Computed values

Crystal & Case & Method & Remark & Surface stress along the cell's 5.13 Å edge (positive if tensile) [N/m] & Surface stress perpendicular to the cell's 5.13 Å edge (positive if tensile) [N/m] & Magnitude of the shear surface stress along the cell's 5.13 Å edge [N/m] \\
\hline
substrate-free ZrO2 film 2 cation layers thick, cut parallel to the (010) plane of the monoclinic P21/c crystal & bare & r2SCAN+rVV10 & not checked against measurements; it may have no barrier to the lower form; only metastable & 0.62 & 0.74 & 1.22 \\